Simulation summary

| Compound | System | Theory | Remark | IR intensity per cell with the field normal to the surface [km/mol] |
|---|---|---|---|---|
| α-cristobalite SiO2(101) with 4.9 single silanols per nm² | band of the skeletal bend at C bonded to O and Ru (mixed with the skeletal bend at Ru bonded to two C and three O; torsion of OH bonded to Si; the lower in wavenumber of 2 such; one mode per cell) at the reacting site after the step O-Ru(C5H5)(CO)2* + H2O → O-Ru(OH)(CO)2* + CpH (earlier: RuCpEt(CO)2 binds at O-H and loses Et as C2H6), 1.6 nm² cell | rev-vdW-DF2 | not checked against measurements; the product may have lower forms; less sure, as it couples to atoms that were held | 3.0 |